LDA gives BiSbSTeSe (space group No. 8) (remark: doubtful: it includes the strain energy of another functional's geometry) an energy of mixing from BiSbSTe2 and BiSbSSe2 in the C2/m structure of 5.624 meV/atom.